compound	space group	case	theory	remark	result
Co3Ga2In2	R-3m, No. 166	-	r2SCAN meta-GGA	-	calculated density 8.767 g cm⁻³; mean nearest-neighbour (NN) spacing 2.440 Å; lattice parameter along the a axis 4.269 Å; cell length c 19.65 Å; average nearest-neighbor distance at the 7-coordinate In site 2.613 Å
BaCuSn3	I4mm	-	DFT (PBEsol)	-	electronic density of states near the Fermi level (within about 0.2 eV) 0.273 states/eV per atom
HfCr2In	P4/mmm, No. 123	-	DFT (PBEsol)	not the ground state	enthalpy of formation 0.29 eV atom⁻¹
YCoZn4	F-43m	-	DFT (PBEsol)	-	strong-absorption edge at α = 10 × 10⁴ cm⁻¹ 0.904 eV; reflectance (589 nm) 64.18 %; refractive index at 589 nm 4.718; extinction coefficient k at 589 nm 4.471; refractive index at 193 nm 1.380; extinction coefficient k at 193 nm 1.872
Pt2Co3Si4	P3m1	-	HISS	-	calculated E_gap 0.00 eV
C2H3P	Cmc21	on the lattice of C2H3As	r2SCAN+rVV10	-	me* 1.41 m0
Li5Ge	R32, No. 155	-	WC	-	electronic density of states near the Fermi level (within about 0.2 eV) 0.341 states/eV per atom
NaScW2O8	P-3m1	-	DFT (PBEsol)	doubtful: two programs disagree under PBEsol	extinction coefficient k at 193 nm 1.019